{"compound": "LaF3(0001)", "system": "ligand transfer F* + Al(CH3)3 → CH3* + AlF(CH3)2, which hands CH3 to a top La atom (originally bonded to 9 F; already with 2 CH3 in place of as many F), 1.33 nm² cell", "method": "r2SCAN+rVV10", "remark": "this method missed its lab check on barriers; a higher saddle may lie on the way; the barrier may be largely the molecule's release from another site", "reaction barrier with respect to the adsorbed reactant [eV]": 1.76, "transition-state energy relative to the separated reactants [eV]": 0.17, "backward barrier from the adsorbed product state [eV]": 0.49}
{"compound": "(101) face of α-cristobalite (SiO₂) bearing 4.9 single silanols (≡Si–OH) per square nanometre", "system": "reaction O-SiH2(NHtBu)* + NH3 → O-SiH(NH2)(NHtBu)* + H2 (co-reactant's ligand exchange; following O-H* + SiH2(NHtBu)2 → O-SiH2(NHtBu)* + tBuNH2; the grafted Si is bonded to one O of the surface), 1.63 nm² supercell", "method": "RPBE//r2SCAN+rVV10", "remark": "r2SCAN+rVV10 missed its lab check on barriers; a higher saddle may lie on the way", "ΔE‡ relative to the adsorbed reactants [eV]": 1.67, "transition-state energy relative to the separated reactants [eV]": 1.31}
{"compound": "otherwise uncovered (110) surface of GaSb", "system": "reaction H* + H* → H2(g) (recombinative desorption) at two bonded surface atoms (Ga-H and Sb-H), 1.58 nm² surface cell", "method": "r2SCAN+rVV10", "remark": "this method missed its lab check on barriers", "forward activation energy [eV]": 1.13, "backward barrier from the adsorbed products [eV]": 1.22}
{"compound": "Ge(111) with one H on each top Ge atom", "system": "etch step (*Ge)3GeCl + HF(g) → (*Ge)2GeClF + *GeH (HF breaking the Ge-Ge back bond), 1.25 nm² surface cell", "method": "RPBE//r2SCAN+rVV10", "remark": "r2SCAN+rVV10 missed its lab check on barriers", "reaction barrier with respect to the adsorbed reactant [eV]": 2.34, "transition-state energy relative to the separated reactants [eV]": 2.25, "reverse activation energy [eV]": 1.28}
{"compound": "amorphous InGaZnO₄ with 6.9 OH groups per square nanometer", "system": "reaction O-Zr(C5H5)(NMe2)2* + H2O → O-Zr(C5H5)(NMe2)(OH)* + HNMe2 (co-reactant's ligand exchange; following O-H* + ZrCp(NMe2)3 → O-Zr(C5H5)(NMe2)2* + HNMe2; the grafted Zr is bonded to two O of the surface), 1.16 nm² surface cell", "method": "HSE06-D3(BJ)//r2SCAN+rVV10", "remark": "r2SCAN+rVV10 missed its lab check on barriers; a higher saddle may lie on the way; a lower path may exist; one patch of a glass that a learned potential made; the saddle may be that of another motion", "activation energy with respect to the adsorbed reactant [eV]": 0.79, "transition-state energy relative to the separated reactants [eV]": -0.13, "backward barrier from the adsorbed products [eV]": 0.92}
{"compound": "hydroxylated α-Al₂O₃(0001) with 15.3 bridging OH/nm²", "system": "reaction (O)2AlEt* + H2O → (O)2Al(OH)* + C2H6 (co-reactant's ligand exchange; following O-H* + AlEt3 → O-AlEt2* + C2H6 and then O-H* + O-AlEt2* → (O)2AlEt* + C2H6; the grafted Al is bonded to two O and one OH of the surface), 1.37 nm² surface cell", "method": "RPBE//r2SCAN+rVV10", "remark": "r2SCAN+rVV10 missed its lab check on barriers", "activation energy with respect to the adsorbed reactant [eV]": 1.11, "transition-state energy relative to the separated reactants [eV]": 0.84, "backward barrier from the adsorbed products [eV]": 2.32}
{"compound": "hydroxyl-covered β-Ga₂O₃(010) surface bearing 5.8 terminal and 5.8 bridging OH groups nm⁻²", "system": "reaction O-H* + Ga(acac)3 → O-Ga(acac)2* + Hacac (first ligand exchange), 1.37 nm² surface cell", "method": "rev-vdW-DF2//r2SCAN+rVV10", "remark": "r2SCAN+rVV10 missed its lab check on barriers", "activation energy with respect to the adsorbed reactant [eV]": 0.90, "transition-state energy relative to the separated reactants [eV]": -0.28, "reverse barrier (from the adsorbed state) [eV]": 0.83}
{"compound": "bare wurtzite ZnO(10-10)", "system": "reaction SiH3* → SiH2* + H* (further dissociation; following SiH3(NiPr2) → SiH3* + NiPr2*; the grafted Si is bonded to one O of the surface), 1.34 nm² cell", "method": "RPBE//r2SCAN+rVV10", "remark": "not checked against measurements", "forward activation energy [eV]": 0.56, "reverse activation energy [eV]": 0.66}
{"compound": "MgF₂(110) slab", "system": "ligand transfer F* + AlCl2(CH3) → Cl* + AlFCl(CH3), which hands Cl to a top Mg atom (originally bonded to 5 F), 1.58 nm² surface cell", "method": "RPBE//r2SCAN+rVV10", "remark": "r2SCAN+rVV10 missed its lab check on barriers; no saddle was found; the ligand ends on another atom", "reaction barrier with respect to the adsorbed reactant [eV]": 1.10}
{"compound": "β-Si₃N₄(0001) terminated with 6.0 NH₂/nm² and 6.0 NH/nm²", "system": "etch step (*N)2(*NH)SiF + HF(g) + NH3(g) → (*N)2SiF2···*NH2 + NH3(g) (HF adding across the Si-N back bond (to *NH), with NH3 as the proton's relay), 1.50 nm² surface cell", "method": "r2SCAN+rVV10", "remark": "this method missed its lab check on barriers", "reaction barrier with respect to the adsorbed reactant [eV]": 1.61, "transition-state energy relative to the separated reactants [eV]": 0.33, "reverse barrier from an intermediate [eV]": 0.91, "E_a,overall (largest rise from any state to a later one, incl. desorption) [eV]": 1.61}
{"compound": "otherwise clean InP(111)A-2×2", "system": "reaction AsH2C(CH3)3(g) + Cl* → AsHC(CH3)3* + HCl(g) (exchange with a surface group; the molecule's H atom bonds to the surface group's Cl atom, and the rest of the molecule stays on the surface) at a surface In atom, a neighbouring P bears H, 1.80 nm² cell", "method": "rev-vdW-DF2//r2SCAN+rVV10", "remark": "not checked against measurements", "activation energy with respect to the adsorbed reactant [eV]": 1.19, "transition-state energy relative to the separated reactants [eV]": 0.41, "backward barrier from the adsorbed products [eV]": 0.01, "E_a,overall incl. desorption (largest energy increase from any state to a later one) [eV]": 1.42}
{"compound": "H/Si₀.₅Ge₀.₅(100)-(2×1) at a coverage of one H on each dimer atom", "system": "etch step (*Ge)(*GeH)(*Si)Si(OH) + H2O(g) + H2O(g) → (*Ge)(*Si)Si(OH)2 + *GeH2 + H2O(g) (H2O breaking the Si-Ge dimer bond, with a second H2O as the proton's relay), reacting Si initially bonded to O (1.66 Å), Si (2.36 Å), Ge (2.40 Å) and Ge (2.46 Å), breaking the 2.46 Å bond, cell area 1.22 nm²", "method": "HSE06-D3(BJ)//r2SCAN+rVV10 with a ωB97M-V cluster correction", "remark": "r2SCAN+rVV10 missed its lab check on barriers; one random arrangement of the alloy; the saddle may be that of another motion", "reaction barrier measured from the adsorbed initial state [eV]": 1.00, "transition-state energy relative to the separated reactants [eV]": 0.16, "backward barrier from the surface-bound products [eV]": 1.47}
{"compound": "ZrF₄(100) in the β phase", "system": "ligand transfer F* + SiFCl3 → Cl* + SiF2Cl2, which hands Cl to a top Zr atom (originally bonded to 6 F), 1.54 nm² surface cell", "method": "HSE06-D3(BJ)//r2SCAN+rVV10", "remark": "r2SCAN+rVV10 missed its lab check on barriers", "reaction barrier with respect to the adsorbed reactant [eV]": 0.95, "transition-state energy relative to the separated reactants [eV]": 0.26, "backward barrier from the adsorbed product state [eV]": 0.83, "E_a,overall (largest rise from any state to a later one, incl. desorption) [eV]": 0.95}
{"compound": "pristine InAs(110) surface", "system": "etch step SF4(g) → 2 F (each on 1 In) + SF2 (on 1 As) (SF4 breaking its S-F bond), 1.57 nm² surface cell", "method": "r2SCAN+rVV10", "remark": "not checked against measurements; the saddle may be that of another motion", "E_a from the initial state of the path [eV]": 0.09, "transition-state energy relative to the separated reactants [eV]": -0.68, "reverse activation energy [eV]": 0.75}
{"compound": "amorphous Si₂N₂O surface with 1.7 NH₂/nm², 3.4 OH/nm² and 3.4 NH/nm²", "system": "etch step (*NH)(*O)SiF2 + HCl(g) → (*NH)SiClF2 + *OH (HCl breaking the Si-O back bond; once the site has reacted with 1 HF), reacting Si with initial Si–F 1.58, 1.60 Å, Si–O 1.62 Å and Si–N 1.68 Å, 1.62 Å bond cleaved, 1.18 nm² supercell", "method": "RPBE//r2SCAN+rVV10", "remark": "r2SCAN+rVV10 missed its lab check on barriers; a higher saddle may lie on the way; a proton is already shared or passed in the adsorbed state; its edge-sharing tetrahedra may be unusually reactive; one patch of a glass that a learned potential made; one site of one small amorphous model; the saddle covers only a later part of the step; the surface is metastable, as it has a lower form", "reaction barrier measured from the adsorbed initial state [eV]": 2.16}
{"compound": "clean GaAs(110)", "system": "etch step COF2(g) → COF (on 1 As) + F (on 1 Ga) (COF2 breaking its C-F bond), 1.35 nm² surface cell", "method": "RPBE//r2SCAN+rVV10", "remark": "not checked against measurements; the path starts from an adduct; the saddle covers only a later part of the step", "reaction barrier measured from the adsorbed initial state [eV]": 0.32, "transition-state energy relative to the separated reactants [eV]": 0.46, "overall reaction barrier, taken as the greatest climb from any state to one after it [eV]": 0.46}